Computed values

We ran r2SCAN meta-GGA on orthorhombic Cu2O5Sr2 (Pbam, No. 55) (under uniaxial strain of -1.2% in the [100] direction) and found that its maximum first-shell bond length around copper is 2.075 Å and its strain averaged over the two transverse directions is 0.328 %. When tetragonal AlAs2In3Sb2 (P-4m2, No. 115) (uniaxial ε_[100] = +3.6%, ε_⊥ = 0) is calculated with DFT (PBEsol), the strain energy is 9.194 meV atom⁻¹ and the uniaxial tensile stress (negative in compression) is 3.015 GPa.